Simulation summary

Crystal; Case; Theory; Remark; Decadic logarithm of the rate per available site in 1/s, from the gas phase over the barrier, at 1 Torr and 400 °C; Common logarithm of the rate constant in s⁻¹ for the adsorbed reactant to cross the barrier at 100 °C; Common logarithm of the rate constant in s⁻¹ for the adsorbed reactant to cross the barrier at 200 °C; Common logarithm of the rate constant in s⁻¹ for the adsorbed reactant to cross the barrier at 300 °C; Common logarithm of the rate constant in s⁻¹ for the adsorbed reactant to cross the barrier at 400 °C
Si(100)-(2×1), with one NH2 and one H on each dimer, and every NH2 on the same side of the row; reaction N-H* + HfCl4 → N-HfCl3* + HCl (first ligand exchange), 1.18 nm² cell; transition-state theory on r2SCAN+rVV10; "this method missed its lab check on barriers; a higher saddle may lie on the way; the products lie above the transition state"; 3.8; -2.1; 1.1; 3.1; 4.6